Relaxed structures from a DFT study of C at the coincidence interface of Rh(111) with β-Si3N4(0001)

They can include metastable forms and reference structures, such as a clean host or a free molecule. Learned potentials proposed many of the starting structures, and made any amorphous part.

A slab (CN96Rh125Si72, net moment 0.5 μB), relaxed in r2SCAN with the first 67 atoms held:
294
Lattice="13.4368 0 0 -6.7184 11.6366 0 0 0 34" pbc="T T F"
N 11.208 1.063 15.329
N 2.041 1.396 15.323
N 6.912 1.42 15.329
N 4.489 4.951 15.323
N 0.187 5.293 15.323
N 8.804 5.268 15.328
N -2.246 8.872 15.328
N 6.876 9.137 15.328
N 2.033 9.157 15.329
Si 5.164 1.599 15.392
Si -1.199 2.487 15.392
Si 9.484 3.669 15.429
Si -1.53 5.523 15.445
Si 5.546 6.323 15.445
Si 2.751 7.554 15.392
Si 5.152 9.348 15.429
Si -1.201 10.26 15.429
Si -4.018 11.432 15.445
N -2.229 3.907 15.501
N 4.496 7.736 15.501
N -2.269 11.634 15.501
N 2.239 3.88 16.629
N 8.957 0.001 16.717
Si 1.521 2.249 16.732
N -0.155 2.424 16.71
N 4.697 2.535 16.71
Si 4.01 4.074 16.732
Si 1.185 5.317 16.732
N 2.175 6.682 16.71
N -4.48 7.759 16.713
Si 10.708 0.245 16.761
Si 7.87 1.396 16.761
N 9.006 2.753 16.848
Si 8.342 6.039 16.802
N 6.59 6.101 16.846
N -1.86 6.539 16.846
Si -2.683 8.087 16.802
Si 7.775 9.151 16.802
Si 1.574 9.999 16.761
N 4.597 10.22 16.848
N -0.169 10.304 16.848
N -4.733 10.638 16.846
Rh 6.217 4.757 18.527
Rh -0.51 6.887 18.527
Rh -5.709 11.633 18.527
Rh 10.272 2.327 18.563
Rh 8.904 4.658 18.646
Rh -1.767 9.263 18.646
Rh 3.595 9.336 18.563
Rh 6.298 9.356 18.646
Rh -0.433 11.614 18.563
Rh -0.466 2.344 18.696
Rh 4.921 2.306 18.696
Rh 2.261 6.99 18.696
Rh 3.647 0.03 18.823
Rh 8.957 0.001 18.842
Rh 11.728 0.05 18.779
Rh 7.529 2.376 18.779
Rh -1.799 4.586 18.823
Rh -3.114 6.835 18.813
Rh 4.869 7.025 18.823
Rh 7.474 7.038 18.813
Rh 0.896 9.214 18.779
Rh -4.362 9.404 18.813
Rh 2.267 2.317 18.878
Rh 0.871 4.637 18.878
Rh 3.578 4.686 18.878
C 2.032 8.097 6.104
N 4.473 0.009 6.497
N -2.22 3.859 6.494
N 4.692 7.734 6.492
N 1.699 9.112 6.649
N 11.196 1.018 6.681
N 2.02 1.415 6.696
N 6.934 1.406 6.686
N 0.218 5.291 6.731
N 8.82 5.319 6.726
Si 5.728 6.261 6.653
N -2.22 8.794 6.712
N 7.013 9.268 6.704
N 4.227 5.314 6.824
Si 5.35 1.458 6.926
Si 12.015 2.37 6.935
Si 3.286 6.803 6.879
Si -1.431 10.165 6.947
Si 2.78 0.03 6.954
Si 9.533 3.906 6.952
Si -1.367 5.315 6.967
Si 5.43 9.184 6.951
Si 10.721 0.159 8.048
Si 7.929 1.421 8.044
N 2.242 11.613 8.029
Si 1.515 2.25 8.067
N 4.69 2.517 8.099
N 2.199 3.857 8.091
Si 3.902 4.132 8.107
Si 1.147 5.26 8.134
Si 8.308 6.149 8.104
N -4.453 7.764 8.113
Si -2.72 7.947 8.082
Si 7.957 9.184 8.08
Si 1.48 10.076 8.138
N 4.642 10.14 8.135
N -0.242 2.482 8.155
N 9.014 2.818 8.158
N -2.047 6.298 8.183
N 6.554 6.271 8.174
N -0.25 10.283 8.181
N -4.393 10.59 8.187
N 2.286 6.606 8.257
N 4.489 0.042 9.547
N 4.491 7.737 9.539
N 11.223 0.974 9.565
N 1.969 1.419 9.584
N 6.972 1.477 9.559
Si 5.225 1.659 9.604
Si -1.212 2.419 9.626
Si 9.44 3.695 9.643
N 11.196 3.86 9.56
N 4.498 4.879 9.584
N 0.21 5.322 9.624
N 8.736 5.291 9.611
Si 5.535 6.3 9.596
Si 2.729 7.564 9.616
N -2.204 8.765 9.598
N 1.964 9.16 9.552
N 6.964 9.223 9.581
Si 5.21 9.351 9.623
Si -3.994 11.477 9.649
Si -1.532 5.481 9.661
Si -1.225 10.216 9.654
Si 10.704 0.172 11.018
Si 7.925 1.417 11.021
Si 1.526 2.277 11.03
N -0.229 2.44 11.043
N 4.716 2.472 11.035
N 2.237 3.885 11.027
Si 3.983 4.075 11.036
Si 1.202 5.306 11.049
Si 8.252 6.149 11.042
N 6.497 6.318 11.048
N -4.48 7.759 11.037
Si -2.737 7.949 11.043
Si 7.923 9.177 11.033
Si 1.525 10.026 11.028
N 4.699 10.199 11.046
N 2.236 11.628 10.996
N 8.959 2.838 11.062
N -2.022 6.339 11.075
N 2.228 6.741 11.056
N -0.225 10.216 11.061
N -4.474 10.606 11.062
N 4.476 0.001 12.499
N 11.212 1.016 12.459
N 1.999 1.411 12.468
N 6.944 1.44 12.461
Si 5.191 1.609 12.489
Si -1.206 2.455 12.495
Si 9.45 3.691 12.517
N -2.24 3.88 12.505
N 4.5 4.908 12.47
N 0.218 5.328 12.483
N 8.72 5.287 12.483
Si -1.533 5.493 12.531
Si 5.527 6.336 12.511
Si 2.735 7.57 12.5
N 4.484 7.755 12.502
N -2.222 8.789 12.481
N 1.998 9.173 12.465
N 6.939 9.203 12.473
Si 5.19 9.361 12.51
Si -1.205 10.22 12.52
Si -3.993 11.446 12.524
N 8.957 0.001 13.922
Si 10.707 0.184 13.913
Si 7.922 1.423 13.914
Si 1.525 2.27 13.914
N -0.227 2.449 13.916
N 4.71 2.458 13.913
N 2.24 3.88 13.914
Si 3.992 4.068 13.914
Si 1.203 5.305 13.92
Si 8.257 6.145 13.93
N 2.237 6.73 13.921
N -4.481 7.759 13.936
Si -2.736 7.961 13.931
Si 7.908 9.17 13.928
Si 1.526 10.032 13.916
N 4.697 10.211 13.946
N 8.962 2.841 13.951
N 6.508 6.32 13.954
N -2.012 6.358 13.962
N -0.223 10.222 13.951
N -4.501 10.6 13.958
Rh 6.285 1.526 20.85
Rh 11.618 1.545 20.849
Rh 2.25 8.556 20.849
Rh 0.89 1.524 20.922
Rh 4.948 3.885 20.922
Rh 0.877 6.218 20.921
Rh 8.922 6.186 20.915
Rh -3.104 8.508 20.914
Rh 4.916 8.554 20.949
Rh 7.617 8.569 20.913
Rh 3.63 1.54 20.98
Rh 8.952 1.555 20.959
Rh -0.479 3.838 20.98
Rh 2.239 3.872 21.031
Rh 7.598 3.89 20.963
Rh 10.286 3.853 20.952
Rh -1.786 6.184 20.963
Rh 3.565 6.249 20.98
Rh 6.25 6.205 20.964
Rh -0.453 8.508 20.964
Rh 0.889 10.849 20.958
Rh -4.467 10.873 20.964
Rh -1.767 10.855 20.953
Rh 3.593 10.857 20.961
Rh 6.292 10.863 20.966
Rh -0.441 0.772 23.133
Rh 2.244 0.773 23.149
Rh 4.942 0.772 23.14
Rh 7.616 0.775 23.13
Rh 10.303 0.767 23.129
Rh 6.266 3.104 23.133
Rh 8.947 3.105 23.143
Rh 11.637 3.082 23.143
Rh -0.449 5.42 23.149
Rh 4.921 5.428 23.149
Rh 10.289 5.416 23.131
Rh 0.89 7.746 23.133
Rh 3.573 7.767 23.14
Rh 6.268 7.768 23.13
Rh 8.957 7.752 23.093
Rh -3.122 10.074 23.132
Rh -0.45 10.068 23.144
Rh 2.234 10.079 23.13
Rh 4.938 10.086 23.145
Rh 0.886 3.099 23.166
Rh 3.585 3.09 23.166
Rh 2.244 5.433 23.165
Rh 7.595 5.434 23.152
Rh -1.791 7.734 23.152
Rh -5.806 10.091 23.155
Rh -0.458 2.318 25.312
Rh 2.241 2.321 25.338
Rh 4.934 2.316 25.312
Rh 7.611 2.317 25.323
Rh 10.294 2.318 25.304
Rh -1.798 4.643 25.324
Rh 0.894 4.646 25.338
Rh 3.58 4.65 25.336
Rh 6.268 4.643 25.323
Rh 8.953 4.648 25.319
Rh -3.144 6.972 25.298
Rh -0.443 6.977 25.324
Rh 2.241 6.987 25.311
Rh 4.925 6.983 25.324
Rh 7.614 6.986 25.298
Rh -4.472 9.298 25.3
Rh -1.789 9.3 25.32
Rh 0.9 9.304 25.324
Rh 3.584 9.31 25.304
Rh 6.272 9.305 25.32
Rh -5.828 11.635 25.324
Rh -3.129 11.627 25.325
Rh -0.444 11.628 25.304
Rh 2.239 11.63 25.313
Rh 4.924 11.635 25.324
Rh 0.895 1.548 27.476
Rh 3.587 1.544 27.479
Rh 6.271 1.544 27.471
Rh 8.955 1.545 27.47
Rh 11.64 1.551 27.471
Rh -0.455 3.874 27.481
Rh 2.239 3.876 27.492
Rh 4.926 3.875 27.475
Rh 7.612 3.878 27.478
Rh 10.298 3.877 27.475
Rh -1.791 6.205 27.46
Rh 0.896 6.205 27.474
Rh 3.584 6.209 27.479
Rh 6.272 6.202 27.46
Rh 8.956 6.206 27.46
Rh -3.139 8.528 27.462
Rh -0.449 8.529 27.479
Rh 2.243 8.533 27.471
Rh 4.927 8.532 27.475
Rh 7.617 8.529 27.463
Rh -4.483 10.858 27.462
Rh -1.791 10.856 27.476
Rh 0.899 10.858 27.471
Rh 3.581 10.862 27.472
Rh 6.271 10.859 27.478
